First-principles data

compound, symmetry, case, functional, work function [eV], measured
CuSe₂ (copper diselenide), "Pa-3, cubic", "(001) slab, 9.0 Å thick film", DFT-LDA, 5.3, -
WNbTe₄, "Pmn2₁, orthorhombic", "nanosheet, 4-layer slab", PBE+D3(BJ), 4.8, -
CrF2, P21/c, "(001) surface, 4.7 Å film", r2SCAN meta-GGA, 4.9, -
MnP-type PdGe, Pnma, "(010) surface, 7.1 Å film", GGA-PBEsol, 4.6, -
SrCa, P4/mmm, "(110) surface, 14.4 Å film", r²SCAN+D4, 2.7, -
InAg, -, "slab model of the (100) surface, ~7 Å thick, indexed on the ordered crystal's axes", GGA-PBEsol, 4.3, -
β-niobium subnitride(10-10) surface, "P-31m, trigonal", 9.1 Å thick film, revPBE, 3.2, -
ZrN (zirconium(III) nitride), -, "slab model of the (10-10) surface, around 8 Å in thickness", GGA-PBE, 3.4, -
NbTaCN(11-20) surface, "P3m1, trigonal", 7.5 Å thick film, r2SCAN meta-GGA, 4.2, -
In₂CN(11-20) surface, "R-3m, rhombohedral", 10.0 Å thick film, GGA-PBE, 4.6, -
CsCl-type ruthenium monosilicide(110) surface, "Pm-3m, cubic", 6.1 Å thick film, DFT-LDA, 5.2, -
hexagonal tungsten mononitride(11-20) surface, "P-6m2, hexagonal", 5.7 Å thick film, GGA-PBEsol, 4.6, WN (phase not stated): work function = 5 eV (capacitor top electrode material)